Simulation summary

According to rev-vdW-DF2 with HSE06 band edges, interstitial Cr in Mg3CdTe4 (P-43m) (an ordered alloy, with the pure elements as reservoirs) (remark: a lower state may be missing; not checked against measurements) has a defect formation energy E^f for a mid-gap Fermi level of 1.85 eV and a stable charge state q at midgap EF of 1 e.

At the HISS level, a vacancy–calcium defect pair (Vac_Ga–Ca_Ga) in beta-gallium oxide (C2/m) (on the Ga site with 4 O neighbours at a mean 1.84 Å and the Ga site with 6 O neighbours at a mean 2.00 Å, net spin 1 μB at charge -1 and 0 μB at charge -2) (remark: one charge is never the lowest (negative U); the host also self-traps holes; such values missed their lab check) shows an Eem for hole capture at q = -2 (vertical, if radiative) of 1.27 eV and a vertical photoionisation energy for hole release from charge state -1 of 4.95 eV.

According to HSE06, nitrogen substituting for oxygen in bixbyite indium oxide (net spin 0 μB at charge +5 and 1 μB at charge +4) (remark: it has rearranged away from the named sites; an unsure charge correction; the same atoms are lower as another defect; such energies were too low in their lab check) has an Eem for electron capture at q = +5 (vertical, if radiative) of 0.99 eV.

According to PBEsol, niobium substituting for tantalum in B1 tantalum carbide (remark: not checked against measurements) has a formation energy relative to the unstrained crystal at -1.5% hydrostatic volume strain of 5 meV, a formation energy relative to the unstrained crystal at +1.5% hydrostatic volume strain of -6 meV, a formation energy shift under -2% in-plane biaxial strain on (001) of 9 meV, a formation energy shift under +2% in-plane biaxial strain on (001) of -15 meV, a change in defect formation energy at -1% strain under uniaxial stress along [100] of 2 meV and a change in defect formation energy at +1% strain under uniaxial stress along [100] of -3 meV.

At the r2SCAN on HSE06 geometries level, chromium substituting for aluminum in wurtzite aluminum nitride (charge -2, spin 5/2, about C3v symmetry, nucleus: N with 3 Al at 1.82 Å and 1 Cr at 2.13 Å, 2.13 Å from the atom with the most spin) shows an e²Qq/h (¹⁴N) of 0.12 MHz and a spin-up minus spin-down electron count in the atom's Voronoi cell of 0.071 electrons.

At the r2SCAN+rVV10 level, H-covered Nb(110) at a coverage of 19.6 H atoms/nm², starting from the clean surface (0.92 nm² cell) (remark: from a provisional projection) shows a ⟨ICOHP⟩ of intact Nb–Nb back bonds, before modification, surface Nb sites taking up 1 added H of -1.89 eV and a final-state average ICOHP of the unbroken back bonds to Nb of surface Nb atoms having 1 added H neighbors of -1.77 eV.

According to transition-state theory on r2SCAN+rVV10, the reaction Si-O + CH3OH → Si-OCH3 + H-O of one molecule with one Si-O bond in glassy HfSiO4 (at one 1.66 Å bond picked as typical, with the attacked Si bonded to 4 O, and the leaving O to 1 Si and 2 Hf at angles of 100° and 101° to the bond) (remark: not checked against measurements; a learned potential made the glass; other bonds change too; may be several orders of magnitude too high; the search is unsure in glasses with a metal; the highest of 2 saddles; a higher saddle may lie on the way; no tunnelling or back reaction) has a log₁₀ k_eff (effective rate per bond in s⁻¹, equilibrium with 1 bar gas, 25 °C) of -24.4.

At the r2SCAN+rVV10 level, the reaction HF(g) → F(surface) + 1/2 H2(g) on F-covered Au(111) at a coverage of 4.6 F atoms/nm², starting from the clean surface (0.87 nm² cell) (remark: this method missed its lab check) shows an avg. reaction energy, zero to current coverage of 0.86 eV.

According to r2SCAN+rVV10, the etch step *WF5 + *F → WF6(g) (the W is an adatom, and takes F from the terrace) on W(110) whose terrace holds 0.9 F atoms per nm² (1.13 nm² cell) (remark: the initial surface has a lower form) has a zero-point vibrational energy correction to the reaction energy, final state the separated products of 0.02 eV.

According to PBEsol on r2SCAN geometries, Y on Mo's site in MoN (Pnma) (rich limits set by the pure elements or spontaneous vacancies, ignoring other compounds) (remark: not checked against measurements; the perfect host can distort, which makes this less sure) has a defect formation energy of dissolved Y, Mo-rich chemical potentials, bulk Y reference of -0.86 eV and a defect formation energy of dissolved Y, N-rich chemical potentials, bulk Y reference of -1.93 eV.

According to HSE06, an As vacancy with 2 added H near the interface of Al2O3 on As-terminated GaAs(001) (0.7 Å into the GaAs from interface 1, the upper As-terminated (001) face of GaAs against Al2O3) (remark: one site in one model) has a total spin moment in charge state 0 of 1 μ_B and a largest atomic Hirshfeld spin population, on Ga, charge state 0 of 0.42 μ_B.

According to r2SCAN on HSE06 geometries, a tantalum–gallium defect pair (Ta_Hf–Ga_Hf) in HfZrO4 (HZO) (Pc) (polar orthorhombic phase, Hf and Zr in alternate (001) planes, charge -1, spin 1/2, about C1 symmetry, nucleus: Zr with 7 O at 2.08 to 2.29 Å, 3.39 Å from the atom with the most spin) (remark: hardly checked against measurements for such a metal; the isotropic part is numerically unsure by about 3 MHz; the isotropic part lacks core polarization; in a test radical the isotropic part was over 25% off the all-electron value) has a ⁹¹Zr isotropic hyperfine coupling constant of -3.54 MHz.

According to HSE06 on r2SCAN geometries, an O atom (bonded to 2 In and 1 Ga; 2.59 Å from the defect) at interstitial H (charge +1; as a hydroxyl; nearest metals In at 2.5 Å, In at 2.6 Å, Ga at 2.9 Å, In at 3.2 Å and In at 3.5 Å) in a-InGaZnO4 at a low density of 5.53 g/cm³ (remark: such values missed their lab check; a learned potential made the glass) has a C_Q(¹⁷O) of 4.85 MHz.

At the PBE0-D3(BJ)/SMD//B3LYP-D4 with 12 explicit outer waters level, the aqueous equilibrium [Zr(OH)4(H2O)2] + C5H9NO4 ⇌ [Zr(C5H8NO4)(OH)3(H2O)] + 2 H2O (ligand, in any protonation state: L-glutamate) (remark: not checked against measurements, and ωB97M-V/SMD's mean absolute error on binding constants is 2.5 log units) shows a log10 equilibrium constant (25 °C) of 6.0.

According to LAK on r2SCAN geometries, an O atom (bonded to 1 Ga and 2 Zn; 3.73 Å from the defect) at an O vacancy (charge 0; the missing O was bonded to 1 Ga and 3 Zn; nearest metals Zn at 1.5 Å, Zn at 1.6 Å, Zn at 1.9 Å, Ga at 1.9 Å and Zn at 3.7 Å) in amorphous Ga-Zn oxide (Ga:Zn = 1:1) (remark: such values missed their lab check; a learned potential made the glass) has a C_Q(¹⁷O) of 5.54 MHz.

At the rev-vdW-DF2 level, an ordered monolayer of the phosphonic acid C6H6F9O3P (R-PO(OH)2 → RPO3H* + ½ H2, R = 1H,1H,2H,2H-perfluorohexyl) on bare Co(0001) surface (3.81 molecules per nm², 2 per cell) (remark: this kind of calculation missed its lab check; such changes were mostly too negative) shows a Φ_coated − Φ_uncoated of -0.32 eV.

According to RPBE ΔSCF on r2SCAN+rVV10 geometries, a C atom (bonded to O and 2 C, and to Ru of the surface; C-O 1.39 Å, C-C 1.46 to 1.51 Å, C-surface Ru 2.32 Å; one of 2 alike) of intact adsorbed Ru(acac)3 on bare Ru(0001) (coverage 0.63 per nm²) (remark: not checked against measurements; partly dissociated, with a bond stretched by over 18%) has a work-function-corrected C 1s binding energy shift vs. C with 4 bonded H neighbours in CH4 vapour (Φ of the adsorbate-free surface added) of -0.75 eV.

According to DD-RSH-CAM, interstitial O in zinc-blende CdTe (F-43m) (remark: a lower state may be missing; a further charge may be stable; this method missed its lab check) has a most positive stable charge state of 0.00 e and a minimum stable charge state of -2 e.

According to PBE0-D3(BJ) on r2SCAN+rVV10 geometries, one NH3 molecule in amorphous TiSi2O6 (at one cell's bottleneck, in a ring of 1 Ti, 5 Si and 6 O atoms, centred 1.66 Å from the nearest atom of the undisturbed glass, closest contact H to O 1.76 Å) (remark: not checked against measurements; a learned potential made the glass; one of the path's saddles is unconfirmed, so the barrier may be too low; a lower path may be missing) has a permeation barrier (highest point on the lowest-barrier path through the glass, relative to the free gas) of 0.36 eV and a diffusion energy barrier ΔE_diff (top of the easiest pathway through the glass, with the lowest-energy site as zero) of 1.26 eV.

At the HISS level, interstitial K near the Si4O5N2/Si(001) interface (0.3 Å into the Si from interface 2, bonded to 1 H + 2 N + 6 O at charge +1, bonded to 1 H + 2 N + 2 O + 2 Si at charge -1) (remark: one site in one model; shallow levels aren't counted; its depth differs with its charge) shows a stable charge q for EV ≤ EF ≤ EC of Si of 1 e.

At the PBEsol on HSE06 geometries level, gold substituting for tin in tetragonal rutile tin dioxide (charge 0, spin 1/2, about C2h symmetry, nucleus: Sn with 6 O at 2.02 to 2.07 Å, 3.75 Å from the atom with the most spin, mean of 2 alike) shows a spin-up minus spin-down electron count in the atom's Voronoi cell of 0.003 electrons.

At the HSE06 level, a vacancy–sulfur defect pair (Vac_N–S_N) in c-boron nitride (charge +1, spin 1/2, about Cs symmetry, nucleus: N with 4 B at 1.54 to 1.56 Å, 3.15 Å from the atom with the most spin, mean of 2 alike) (remark: a lower, rearranged state exists) shows an isotropic part of the nitrogen-14 hyperfine tensor of 9.90 MHz, a ¹⁴N anisotropic hyperfine constant b (A∥ = a + 2b) of 1.20 MHz, an e²Qq/h (¹⁴N) of -0.22 MHz, a η of 0.55, a spin-up minus spin-down electron count in the atom's Voronoi cell of 0.020 electrons and a spin-up minus spin-down s occupation in the atom's PAW sphere of 0.003 electrons.

According to HSE06 on r2SCAN geometries, a Ga atom (neighbours O at 1.80, 1.80 and 1.92 Å; nearest metal Ga at 2.80 Å; 1.65 Å from the defect) with the most spin in its sphere at an O vacancy with one H 3.6 Å away (charge 0; as H on metal; the missing O was bonded to 2 Ga and 1 Zn; the metals nearest to the vacant site are Ga at 1.6 Å, Ga at 1.8 Å, Zn at 2.1 Å, Ga at 3.2 Å and Ga at 3.3 Å) in amorphous ternary oxide containing gallium and zinc in a mole ratio of 2 to 1 (remark: a learned potential made the glass; this form is never the stable one in HSE06) has a s-like net spin within the atom's PAW radius of 0.058 electrons, a p-electron spin moment of the atom within its PAW sphere of 0.099 electrons and a d component of the site-projected spin magnetisation (PAW sphere) of 0.016 electrons.

At the r2SCAN level, an In atom (with a share of the trapped electrons; neighbours O at 2.04, 2.17, 2.27, 2.39 and 2.56 Å; nearest metal Ga at 2.90 Å; 1.94 Å from the defect) at an O vacancy (charge 0; the missing O was bonded to 3 In and 1 Ga; nearest metals Ga at 1.7 Å, In at 1.9 Å, In at 2.4 Å, In at 2.9 Å and In at 3.5 Å) in amorphous phase of In-Ga-Zn-O with 10:1:1 cation stoichiometry (remark: such values missed their lab check, which had only other elements; a learned potential made the glass) shows a ¹¹⁵In NMR quadrupolar coupling parameter C_Q of -296 MHz and a quadrupole asymmetry parameter η of 0.31.

At the PBEsol on r2SCAN geometries level, an extra Ir atom in amorphous SiO2 with one OH group per six Si (mean over cells' lowest sites) (remark: not checked against measurements; the glass is a bond-switching model; inside a band) shows a charge-state transition level (3+/2+) referenced to the VBM of -0.26 eV.

At the r2SCAN level, the L10 TiAl(101) / 7.2 O atoms per nm² / L10 TiAl(101) junction (listed from the bottom up, close-packed rows parallel, the two leads aligned) (remark: an idealized interface) shows a Q_Bader/A of the O of -11.6 e/nm².

According to TASK on r2SCAN+rVV10 geometries, a polar Pca2_1 HfO2(001) slab between the (110) faces of two tungsten electrodes shorted together (8 cation planes thick, bcc W strained to fit the film, abrupt single-domain model, polarization counted from cubic fluorite, with 1 O added for each outermost cation at its top interface) (remark: not checked against measurements; such voltages were far off in lab checks, mostly with the wrong sign) has a top-minus-bottom electron barrier asymmetry at D = 0, expressed as a voltage of -0.04 V.

At the optB88-vdW//rev-vdW-DF2 level, CH3CH2OH(ads) → CH3CH2O(ads) + H(ads) on Rh(111) at a CH2CHCH2 precoverage of 3.0 nm⁻² (1.01 nm² cell) (remark: not checked against measurements) shows a ΔrE for separately adsorbed species of -0.11 eV.

At the LDA level, HfO2 in the orthorhombic Pbcn structure with 6.25% Mg and 12.5% Ta substitution on the cation sublattice (stress-free, one quasi-random Hf26Ta4Mg2O64 cell) (remark: not checked against measurements) shows an energy relative to the polar orthorhombic Pca2_1 phase of 96.1 meV per formula unit.

At the rev-vdW-DF2 level, the band of the O-H stretch of hydrogen-bonded OH bonded to Si (one mode per cell) at the reacting site after the step O-SiMe3* + MoO2Cl2 → O-MoO2Cl* + SiMe3Cl (earlier: SiMe3(NMe2) binds at O-H and loses NMe2 as HNMe2) on hydroxylated α-cristobalite SiO2(101) (single silanols, 4.9 OH/nm²) (1.6 nm² cell) (remark: such values missed their lab check in r2SCAN+rVV10; the product may have lower forms) shows a harmonic wavenumber of 3411 cm-1.

At the r2SCAN level, Sn migration by the vacancy mechanism in MoC (P-6m2) (on Mo's site, paired with a vacancy of Mo) (remark: not checked against measurements; activation energies built on it missed their lab check) shows a barrier to migration parallel to the (001) plane of 3.57 eV, an upper limit on the migration energy for diffusion in all three dimensions of 3.79 eV and an energy of the highest solute–vacancy exchange transition state above the lowest-energy solute–vacancy pair of 1.54 eV.

At the HISS level, an interstitial H atom in amorphous InGaSnZnO of composition In:Ga:Sn:Zn = 2:1:1:2 (remark: a learned potential made the glass; not checked against measurements; leaves out levels buried in the valence band; some of its traps are shallow in r2SCAN, and may ionise in a larger cell) shows a std. dev. over sites of the occupied Kohn-Sham defect eigenvalue, charge -1, hydroxyl adjacent to two trapped electrons of 0.62 eV.